First-principles data

SOGGA run on La2Zn7Ag [Amm2] finished: E_f = -0.3 eV per atom
HSEsol run on (010) Fe₂Nb₂O₇ surface [C2/m], 4.0 Å thick film finished: max. atomic spin moment ms = 3.579 Bohr magnetons
r2SCAN run on (010) SrPdNiGa₅ surface [Imm2], 17.8 Å thick film finished: work function = 4.0 eV
HSE12s run on GeSi₈C [R3m], P replacing Si (P(Si)) (site 1 of 8), 1 of 32 replaced finished: density of states N(E) averaged over approximately EF ± 0.4 eV = 0.057 states/eV per atom